compound; symmetry; case; method; calculated band gap [eV]
CaIrGaAl; C2/m; (001) surface, 14.2 Å film; HSE06; 0.0
ZrAuZn2; Cmcm, orthorhombic; -; LDA; 0.0
TaRu3; -; (0001)-oriented slab, thickness of about 9 Å, with substitution of the outermost Ru by Al; v2-sregTM; 0.0
Ir2CoPt; P4mm; -; r2SCAN; 0.0
(100)-oriented K2NiF4-type Ba2SnO4 surface; -; 8.3 Å thick film; HSE12; 4.0
ScNi2Zn; P4/mmm; (110) surface, 11.0 Å film; LDA; 0.0
KNaPdSe2; Cmc21; (110) surface, 7.1 Å film; HSE06; 1.2
(110)-oriented ScPtPdIn surface; F-43m, cubic; 9.2 Å thick film; HISS+SOC; 0.0
(001)-oriented SrPdSi surface; P2_13, cubic; 6.5 Å thick film; vdW-DF; 0.0
FeSi2; -; (110)-oriented slab, thickness ≈ 8 Å; PBEsol+DMFT; 0.0
(100)-oriented CaRuIrSi2 surface; I-4m2, tetragonal; 8.2 Å thick film; HSE06; 0.0
La4Cs4SeS3Te4; R3m, rhombohedral; -; HSE06; 2.3
RbSrCl2Br; P4/mbm; (100) surface, 11.4 Å film; HSE06; 5.6
Mg3PtPd; -; (001)-oriented slab, approximately 9 Å in thickness, {110}-oriented in the parent tetragonal frame, lithium in place of the outermost magnesium; HSE12s; 0.0
NbBC; P-6m2, hexagonal; -; WC; 0.0
(11-20)-oriented ordered MgSe0.5Te0.5 surface; R3m, rhombohedral; 10.9 Å thick film; HSE06; 3.1